Simulation summary

- H-transfer step from adsorbed BHF2 to the Mo(321) surface, BHF2* → BF2* + H*: optB88-vdW//rev-vdW-DF2 (remark: not checked against measurements) reaction energy at infinite separation of the adsorbed species -0.17 eV
- BHOH(a) → BH(a) + OH(a) on the ruthenium (0001) surface: r2SCAN+rVV10//rev-vdW-DF2 (remark: not checked against measurements; a bond is so stretched that an adsorbate may be little more than its pieces) reaction energy at infinite separation of the adsorbed species 0.90 eV
- amorphous SiO2 with 4.1×10¹⁴ OH/cm², reaction [C6H4N3]* + RuO4 → [C6H4N3]O2RuO2* at a full inhibitor layer of benzotriazole (bound by benzotriazole + OH* → C6H4N3* + H2O; 2.1 per nm²), less one molecule per cell,, cell footprint 1.45 nm²: rev-vdW-DF2//r2SCAN+rVV10 (remark: not checked against measurements; one patch of a glass that a learned potential made; the reference layer relaxed to a lower form; the slab has a lower form) reaction energy with the products still adsorbed, referenced to the separated reactants -0.63 eV